Calculated properties

crystal, symmetry, functional, density of states within about 0.2 eV of the Fermi energy [states/eV per atom]
CaScNi2Ga2, P-3m1, HISS, 0.534